Computed values

Within harmonic transition-state theory on r²SCAN+rVV10//rev-vdW-DF2, the reaction Al(acac)(CH3)* → Al(acac)* + CH3* on Al-terminated Ni2Al3(10-11) (acac: acetylacetonate) (remark: the same calculation in rev-vdW-DF2 missed its lab check on barriers; only an estimate, as no saddle converged) is found to have a log10 of the rate constant of the forward reaction in s⁻¹ at 200 °C of 1.1, a log10 of the rate constant of the forward reaction in s⁻¹ at 300 °C of 3.1, a log10 of the rate constant of the forward reaction in s⁻¹ at 400 °C of 4.5 and a log10 of the site-normalized backward rate constant in s⁻¹ at unit coverages, 300 °C of 7.1.
Within harmonic transition-state theory on r²SCAN+rVV10//rev-vdW-DF2, the reaction CH3C(C)C(C)CH2* → CH2C(C)C(C)CH2* + H* on Al/Ru-terminated RuAl(110) (remark: the same calculation in rev-vdW-DF2 missed its lab check on barriers; the slab's lower magnetic state isn't used) is found to have a log10 of the rate constant of the forward reaction in s⁻¹ at 200 °C of 7.4, a log10 of the rate constant of the forward reaction in s⁻¹ at 300 °C of 8.3, a log10 of the rate constant of the forward reaction in s⁻¹ at 400 °C of 8.9 and a log10 of the site-normalized backward rate constant in s⁻¹ at unit coverages, 300 °C of 5.1.
Within harmonic transition-state theory on optB88-vdW//rev-vdW-DF2, the reaction IrCp(CO)2* + H* → Ir(CO)2* + CpH* on Ir(111) (remark: the same calculation in rev-vdW-DF2 missed its lab check on barriers; an adsorbate's ring lies on the surface, and has nearly left its metal; the saddle is only one stage's, and another may be higher; a lower path, on which other bonds change too, may exist; DFT didn't follow the whole path) is found to have a common logarithm of the rate constant of the forward reaction in s⁻¹ per site, at 200 °C and unit coverages of 1.4, a common logarithm of the rate constant of the forward reaction in s⁻¹ per site, at 300 °C and unit coverages of 3.6 and a common logarithm of the rate constant of the forward reaction in s⁻¹ per site, at 400 °C and unit coverages of 5.0.
the reaction BH3* → BH2* + H* on Ru(10-15) precovered with 2.4 Me-amd per nm² (1.69 nm² cell, Me-amd: N,N'-dimethylacetamidinate) was studied in harmonic transition-state theory on rev-vdW-DF2 (remark: this method missed its lab check on clean surfaces' barriers), where its log10 of the rate constant of the forward reaction in s⁻¹ at 200 °C equals 12.9, its log10 of the rate constant of the forward reaction in s⁻¹ at 300 °C equals 13.0, its log10 of the rate constant of the forward reaction in s⁻¹ at 400 °C equals 13.0 and its log10 of the site-normalized backward rate constant in s⁻¹ at unit coverages, 300 °C equals 9.4.
the elementary step cyclo[C(CCH2)CHCHCHCH]* → cyclo[C(CCH2)CCHCHCH]* + H* on the Co/Si-terminated CoSi2(110) surface was studied in harmonic transition-state theory on RPBE//rev-vdW-DF2, where its log10 of the rate constant of the forward reaction in s⁻¹ at 200 °C equals 9.7, its log10 of the rate constant of the forward reaction in s⁻¹ at 300 °C equals 10.5, its log10 of the rate constant of the forward reaction in s⁻¹ at 400 °C equals 11.1, its log10 of the site-normalized backward rate constant in s⁻¹ at unit coverages, 300 °C equals 7.2 and its log10 of the probability of reaction per surface impingement from the gas at 300 °C equals 0.0.
Within harmonic transition-state theory on rev-vdW-DF2, Ti(C6H6)2(NH3)(a) → Ti(C6H6)2(a) + NH3(a), TiN(100), N/Ti termination (remark: this method missed its lab check on barriers) is found to have a log10 of the rate constant of the forward reaction in s⁻¹ at 200 °C of 10.8, a log10 of the rate constant of the forward reaction in s⁻¹ at 300 °C of 11.1, a log10 of the rate constant of the forward reaction in s⁻¹ at 400 °C of 11.4 and a log10 of the site-normalized backward rate constant in s⁻¹ at unit coverages, 300 °C of 3.0.
Within harmonic transition-state theory on RPBE//rev-vdW-DF2, the reaction NH3* + O* → NH2* + OH* on Al-terminated D023-ZrAl3(110) (remark: the barrier may be too low, as DFT didn't follow the whole path) is found to have a common logarithm of the rate constant of the forward reaction in s⁻¹ per site, at 200 °C and unit coverages of 5.0, a common logarithm of the rate constant of the forward reaction in s⁻¹ per site, at 300 °C and unit coverages of 6.2, a common logarithm of the rate constant of the forward reaction in s⁻¹ per site, at 400 °C and unit coverages of 6.9 and a log10 of the site-normalized backward rate constant in s⁻¹ at unit coverages, 300 °C of 3.3.
the step Al(CH3CH(CH2)CH3)2(CH2CHCH2)* -> Al(CH3CH(CH2)CH3)2* + CH2CHCH2* on the Al-terminated NiAl(100) slab was studied in harmonic transition-state theory on RPBE//rev-vdW-DF2, where its log10 of the rate constant of the forward reaction in s⁻¹ at 200 °C equals 13.0, its log10 of the rate constant of the forward reaction in s⁻¹ at 300 °C equals 13.1, its log10 of the rate constant of the forward reaction in s⁻¹ at 400 °C equals 13.1, its log10 of the site-normalized backward rate constant in s⁻¹ at unit coverages, 300 °C equals 5.7 and its log10 of the probability of reaction per surface impingement from the gas at 300 °C equals 0.0.
the reaction Si2H6* → 2 SiH3* on Ni/Si-terminated NiSi(111) precovered with 6.9 Cl per nm² (lateral cell area: 1.16 nm²) was studied in harmonic transition-state theory on RPBE//rev-vdW-DF2 (remark: the surface itself rearranges; the layer rearranges into a higher form than its reference, and a lower one may exist; only an estimate, as no saddle converged; the reactant is unbound in this method, so this means little), where its log10 of the rate constant of the forward reaction in s⁻¹ at 200 °C equals -5.5, its log10 of the rate constant of the forward reaction in s⁻¹ at 300 °C equals -2.5 and its log10 of the rate constant of the forward reaction in s⁻¹ at 400 °C equals -0.4.
Within harmonic transition-state theory on rev-vdW-DF2, the reaction of adsorbed cyclo[CH2CH2CHCHCH2CHCHCH] with adsorbed O to adsorbed cyclo[CCHCH2CH2CHCHCH2CH] and OH on Pt(111) (remark: this method missed its lab check on barriers) is found to have a common logarithm of the rate constant of the forward reaction in s⁻¹ per site, at 200 °C and unit coverages of -1.9, a common logarithm of the rate constant of the forward reaction in s⁻¹ per site, at 300 °C and unit coverages of 0.7, a common logarithm of the rate constant of the forward reaction in s⁻¹ per site, at 400 °C and unit coverages of 2.6 and a log10 of the site-normalized backward rate constant in s⁻¹ at unit coverages, 300 °C of 0.9.
Mo(PF2)(PF3)3* → Mo(PF2)(PF3)2* + PF3* on Mo(110) was studied in harmonic transition-state theory on RPBE//rev-vdW-DF2 (remark: no saddle, as the path falls straight to the products), where its log10 of the rate constant of the forward reaction in s⁻¹ at 200 °C equals 11.5, its log10 of the rate constant of the forward reaction in s⁻¹ at 300 °C equals 11.9, its log10 of the rate constant of the forward reaction in s⁻¹ at 400 °C equals 12.1 and its log10 of the site-normalized backward rate constant in s⁻¹ at unit coverages, 300 °C equals 7.7.
Within harmonic transition-state theory on rev-vdW-DF2, the reaction Hf(N(CH3)2)3(NH2)(Cp)* → Hf(N(CH3)2)3Cp(NH)* + H* on Hf/N-terminated HfN(100) (remark: this method missed its lab check on barriers; only an estimate, as no saddle converged) is found to have a log10 of the rate constant of the forward reaction in s⁻¹ at 200 °C of 2.7, a log10 of the rate constant of the forward reaction in s⁻¹ at 300 °C of 4.5, a log10 of the rate constant of the forward reaction in s⁻¹ at 400 °C of 5.7 and a log10 of the site-normalized backward rate constant in s⁻¹ at unit coverages, 300 °C of -3.9.
Within harmonic transition-state theory on optB88-vdW//rev-vdW-DF2, the surface step AlH(CH3)2Cl* + Cu* → AlH(CH3)Cl* + Cu(CH3)* on the Al/Cu-terminated (101) surface of θ-CuAl2 (remark: the same calculation in rev-vdW-DF2 missed its lab check on barriers; a bond is so stretched that an adsorbate may be little more than its pieces; the saddle is only one stage's, and another may be higher; the barrier may be far too high, as the path may not begin at the reactant's lowest pose; DFT didn't follow the whole path) is found to have a common logarithm of the rate constant of the forward reaction in s⁻¹ per site, at 200 °C and unit coverages of 2.8, a common logarithm of the rate constant of the forward reaction in s⁻¹ per site, at 300 °C and unit coverages of 4.5 and a common logarithm of the rate constant of the forward reaction in s⁻¹ per site, at 400 °C and unit coverages of 5.6.
Within harmonic transition-state theory on r²SCAN+rVV10//rev-vdW-DF2, Cl–H bond scission in HCl* to give Cl* and H* on Si-terminated tetragonal WSi2(112) in the presence of 12.1 preadsorbed F per nm² (lateral cell area: 1.24 nm²) (remark: the same calculation in rev-vdW-DF2 missed its lab check on clean surfaces' barriers; the surface itself rearranges; the layer has a lower arrangement that the search missed; the layer rearranges into a higher form than its reference, and a lower one may exist; the search may have missed a lower arrangement of the layer; may include a further rebuilding of the surface; the saddle is mainly another motion than the bond's breaking) is found to have a log10 of the rate constant of the forward reaction in s⁻¹ at 200 °C of 1.9, a log10 of the rate constant of the forward reaction in s⁻¹ at 300 °C of 3.6 and a log10 of the rate constant of the forward reaction in s⁻¹ at 400 °C of 4.8.
the reaction H2* → 2 H* on Ni-terminated δ-Ni2Si(100) (axes b < a < c) precovered with 11.5 H per nm² (lateral cell area: 1.05 nm²) was studied in harmonic transition-state theory on optB88-vdW//rev-vdW-DF2 (remark: the same calculation in rev-vdW-DF2 missed its lab check on clean surfaces' barriers), where its log10 of the rate constant of the forward reaction in s⁻¹ at 200 °C equals 7.6, its log10 of the rate constant of the forward reaction in s⁻¹ at 300 °C equals 8.5, its log10 of the rate constant of the forward reaction in s⁻¹ at 400 °C equals 9.2, its log10 of the site-normalized backward rate constant in s⁻¹ at unit coverages, 300 °C equals 13.1 and its log10(sr) at 300 °C, with sr the reactive sticking coefficient without blocking by the layer equals -5.2.
Within harmonic transition-state theory on r²SCAN+rVV10//rev-vdW-DF2, Si2H6(ads) → SiH3SiH2(ads) + H(ads) on MoSi2(112) (tetragonal, Si termination, Cl precoverage 8.1 nm⁻²) (lateral cell area: 1.24 nm²) (remark: the same calculation in rev-vdW-DF2 missed its lab check on clean surfaces' barriers; the surface itself rearranges; the layer has a lower arrangement that the search missed; the saddle has no imaginary mode on a rigid slab; the layer rearranges into a higher form than its reference, and a lower one may exist; may include a further rebuilding of the surface) is found to have a log10 of the rate constant of the forward reaction in s⁻¹ at 200 °C of 2.9, a log10 of the rate constant of the forward reaction in s⁻¹ at 300 °C of 4.3 and a log10 of the rate constant of the forward reaction in s⁻¹ at 400 °C of 5.3.
Within harmonic transition-state theory on r²SCAN+rVV10//rev-vdW-DF2, the loss of one F atom from adsorbed PF2 to the Rh(100) surface, leaving PF* and F* (remark: the same calculation in rev-vdW-DF2 missed its lab check on barriers) is found to have a log10 of the rate constant of the forward reaction in s⁻¹ at 200 °C of 8.0, a log10 of the rate constant of the forward reaction in s⁻¹ at 300 °C of 8.8, a log10 of the rate constant of the forward reaction in s⁻¹ at 400 °C of 9.4 and a log10 of the site-normalized backward rate constant in s⁻¹ at unit coverages, 300 °C of 2.1.
the reaction AlH3(N(CH3)3)* → AlH2(N(CH3)3)* + H* on Al-terminated γ-TiAl(110) precovered with 3.7 N(CH3)2 per nm² (lateral cell area: 1.37 nm²) was studied in harmonic transition-state theory on RPBE//rev-vdW-DF2 (remark: the layer rearranges into a higher form than its reference, and a lower one may exist; an adsorbed state may be short-lived; may be too fast, as any rise to the separated fragments isn't counted; the reactant is unbound in this method, so this means little), where its log10 of the rate constant of the forward reaction in s⁻¹ at 200 °C equals 12.8, its log10 of the rate constant of the forward reaction in s⁻¹ at 300 °C equals 12.9 and its log10 of the rate constant of the forward reaction in s⁻¹ at 400 °C equals 12.9.
Within harmonic transition-state theory on RPBE//rev-vdW-DF2, CHCHCHCHCHCCHCH* dissociating to CHCHCHCHCCHCH* + CH* on Al/Cu-terminated η2 CuAl(001) in the b < c < a axis convention is found to have a log10 of the rate constant of the forward reaction in s⁻¹ at 200 °C of -5.0, a log10 of the rate constant of the forward reaction in s⁻¹ at 300 °C of -1.9, a log10 of the rate constant of the forward reaction in s⁻¹ at 400 °C of 0.3 and a log10 of the site-normalized backward rate constant in s⁻¹ at unit coverages, 300 °C of 2.0.
Within harmonic transition-state theory on optB88-vdW//rev-vdW-DF2, the cyclo[CH(SiI3)CHCHCHCH]* → cyclo[CH(SiI2)CHCHCHCH]* + I* step on ZrSi2(021) (Si termination, axes c < a < b) (remark: the same calculation in rev-vdW-DF2 missed its lab check on barriers) is found to have a log10 of the rate constant of the forward reaction in s⁻¹ at 200 °C of 6.5, a log10 of the rate constant of the forward reaction in s⁻¹ at 300 °C of 7.6, a log10 of the rate constant of the forward reaction in s⁻¹ at 400 °C of 8.4, a log10 of the site-normalized backward rate constant in s⁻¹ at unit coverages, 300 °C of -1.2 and a log10 of the probability of reaction per surface impingement from the gas at 300 °C of 0.0.
the reaction Rh(Cp)* → Rh(cyclo[CCHCHCHCH])* + H* on Al/Rh-terminated RhAl(110) precovered with 3.0 Cl per nm² (lateral cell area: 1.01 nm²) was studied in harmonic transition-state theory on rev-vdW-DF2 (remark: this method missed its lab check on clean surfaces' barriers), where its log10 of the rate constant of the forward reaction in s⁻¹ at 200 °C equals -0.5, its log10 of the rate constant of the forward reaction in s⁻¹ at 300 °C equals 1.8, its log10 of the rate constant of the forward reaction in s⁻¹ at 400 °C equals 3.4 and its log10 of the site-normalized backward rate constant in s⁻¹ at unit coverages, 300 °C equals 4.4.
Within harmonic transition-state theory on r²SCAN+rVV10//rev-vdW-DF2, the H2O* → OH* + H* step on a RhSi(011) surface (MnP type, b < a < c) terminated by Si and precovered with 12.6 Si atoms per nm² (lateral cell area: 1.58 nm²) (remark: the same calculation in rev-vdW-DF2 missed its lab check on clean surfaces' barriers; the surface itself rearranges; the layer rearranges into a higher form than its reference, and a lower one may exist; the search may have missed a lower arrangement of the layer) is found to have a log10 of the rate constant of the forward reaction in s⁻¹ at 200 °C of 12.4, a log10 of the rate constant of the forward reaction in s⁻¹ at 300 °C of 12.4, a log10 of the rate constant of the forward reaction in s⁻¹ at 400 °C of 12.5, a log10 of the site-normalized backward rate constant in s⁻¹ at unit coverages, 300 °C of 1.4 and a log10 of the probability of reaction per surface impingement from the gas at 300 °C of 0.0.
Within harmonic transition-state theory on RPBE//rev-vdW-DF2, the reaction NH3* + I* → NH2* + HI* on Si-terminated Mo5Si3(110) is found to have a common logarithm of the rate constant of the forward reaction in s⁻¹ per site, at 200 °C and unit coverages of -6.5, a common logarithm of the rate constant of the forward reaction in s⁻¹ per site, at 300 °C and unit coverages of -3.2, a common logarithm of the rate constant of the forward reaction in s⁻¹ per site, at 400 °C and unit coverages of -0.8 and a log10 of the site-normalized backward rate constant in s⁻¹ at unit coverages, 300 °C of 7.3.
Within harmonic transition-state theory on optB88-vdW//rev-vdW-DF2, the reaction MoI* → Mo* + I* on Si-terminated Mo3Si(110) precovered with 11.8 Si per nm² (1.35 nm² cell) (remark: the same calculation in rev-vdW-DF2 missed its lab check on clean surfaces' barriers; the surface itself rearranges; the barrier may be too high, as the path starts above the reactants' lowest state) is found to have a log10 of the rate constant of the forward reaction in s⁻¹ at 200 °C of 5.2, a log10 of the rate constant of the forward reaction in s⁻¹ at 300 °C of 6.4, a log10 of the rate constant of the forward reaction in s⁻¹ at 400 °C of 7.3 and a log10 of the site-normalized backward rate constant in s⁻¹ at unit coverages, 300 °C of 10.3.
Within harmonic transition-state theory on RPBE//rev-vdW-DF2, the surface step NH* + O* → OH* + N* over Si/Ti-terminated Ti5Si3(0001) (remark: the program warned about an electronic state; an adsorbed atom has sunk below the surface; a much lower path may exist) is found to have a common logarithm of the rate constant of the forward reaction in s⁻¹ per site, at 200 °C and unit coverages of -17.7, a common logarithm of the rate constant of the forward reaction in s⁻¹ per site, at 300 °C and unit coverages of -12.4, a common logarithm of the rate constant of the forward reaction in s⁻¹ per site, at 400 °C and unit coverages of -8.6 and a log10 of the site-normalized backward rate constant in s⁻¹ at unit coverages, 300 °C of -15.5.
SiH3N(CH3)2* → SiH2N(CH3)2* + H* on a RuSi(110) slab (CsCl type, Ru/Si-terminated) with a preadsorbed Cl coverage of 7.2 nm⁻² (lateral cell area: 0.97 nm²) was studied in harmonic transition-state theory on rev-vdW-DF2 (remark: this method missed its lab check on clean surfaces' barriers; the surface itself rearranges; the layer rearranges into a higher form than its reference, and a lower one may exist; the barrier may be too high, as the path starts above the reactants' lowest state; may be too fast, as any rise to the separated fragments isn't counted), where its log10 of the rate constant of the forward reaction in s⁻¹ at 200 °C equals 8.0, its log10 of the rate constant of the forward reaction in s⁻¹ at 300 °C equals 8.9 and its log10 of the rate constant of the forward reaction in s⁻¹ at 400 °C equals 9.6.
Within harmonic transition-state theory on RPBE//rev-vdW-DF2, the reaction Cu(cyclo[CCHCHCHCH])(P(CH3)3)* → Cu(P(CH3)3)* + cyclo[CCHCHCHCH]* on Cu(111) (remark: an adsorbate's ring lies on the surface, and has nearly left its metal) is found to have a log10 of the rate constant of the forward reaction in s⁻¹ at 200 °C of 6.6, a log10 of the rate constant of the forward reaction in s⁻¹ at 300 °C of 7.9 and a log10 of the rate constant of the forward reaction in s⁻¹ at 400 °C of 8.8.
Within harmonic transition-state theory on optB88-vdW//rev-vdW-DF2, the reaction Sc(Me-amd)2* → Sc(Me-amd)* + Me-amd* on Sc/Si-terminated ScSi(010) (axes c < a < b) (Me-amd: N,N'-dimethylacetamidinate) (remark: the same calculation in rev-vdW-DF2 missed its lab check on barriers; the saddle has no imaginary mode on a rigid slab; the barrier may be too low, as DFT didn't follow the whole path; the saddle is mainly another motion than the bond's breaking) is found to have a log10 of the rate constant of the forward reaction in s⁻¹ at 200 °C of -14.2, a log10 of the rate constant of the forward reaction in s⁻¹ at 300 °C of -9.5, a log10 of the rate constant of the forward reaction in s⁻¹ at 400 °C of -6.2 and a log10 of the site-normalized backward rate constant in s⁻¹ at unit coverages, 300 °C of 1.1.
SiHN(C(CH3)(NCH3))(CH3)* → Me-amd* + SiH* on the Co(0001) surface (Me-amd: N,N'-dimethylacetamidinate) was studied in harmonic transition-state theory on RPBE//rev-vdW-DF2, where its log10 of the rate constant of the forward reaction in s⁻¹ at 200 °C equals 10.7, its log10 of the rate constant of the forward reaction in s⁻¹ at 300 °C equals 11.1, its log10 of the rate constant of the forward reaction in s⁻¹ at 400 °C equals 11.4 and its log10 of the site-normalized backward rate constant in s⁻¹ at unit coverages, 300 °C equals 10.1.
Cp abstraction from adsorbed AlH2Cp, giving adsorbed AlH2 and adsorbed Cp, on Al/Co-terminated CoAl(110) was studied in harmonic transition-state theory on optB88-vdW//rev-vdW-DF2 (remark: the same calculation in rev-vdW-DF2 missed its lab check on barriers; an adsorbate's ring lies on the surface, and has nearly left its metal; the program warned about an electronic state), where its log10 of the rate constant of the forward reaction in s⁻¹ at 200 °C equals 6.9, its log10 of the rate constant of the forward reaction in s⁻¹ at 300 °C equals 8.0 and its log10 of the rate constant of the forward reaction in s⁻¹ at 400 °C equals 8.9.
the reaction H2* + Cl* → HCl* + H* on Si-terminated IrSi(011) (axes b < a < c) precovered with 8.9 Cl per nm² (lateral cell area: 1.57 nm²) was studied in harmonic transition-state theory on rev-vdW-DF2 (remark: this method missed its lab check on clean surfaces' barriers), where its common logarithm of the rate constant of the forward reaction in s⁻¹ per site, at 200 °C and unit coverages equals 5.9, its common logarithm of the rate constant of the forward reaction in s⁻¹ per site, at 300 °C and unit coverages equals 7.1, its common logarithm of the rate constant of the forward reaction in s⁻¹ per site, at 400 °C and unit coverages equals 8.0 and its log10 of the site-normalized backward rate constant in s⁻¹ at unit coverages, 300 °C equals 2.9.
Within harmonic transition-state theory on r²SCAN+rVV10//rev-vdW-DF2, the reaction Sc(acac)3* → Sc(acac)2* + acac* on Al/Sc-terminated Al3Sc(111) precovered with 6.9 H per nm² (2.03 nm² cell, acac: acetylacetonate) (remark: the same calculation in rev-vdW-DF2 missed its lab check on clean surfaces' barriers; the search may have missed a lower arrangement of the layer; DFT didn't follow the whole path; may be too fast, as any rise to the separated fragments isn't counted) is found to have a log10 of the rate constant of the forward reaction in s⁻¹ at 200 °C of -1.1, a log10 of the rate constant of the forward reaction in s⁻¹ at 300 °C of 1.5, a log10 of the rate constant of the forward reaction in s⁻¹ at 400 °C of 3.4 and a log10(sr) at 300 °C, with sr the reactive sticking coefficient without blocking by the layer of -0.7.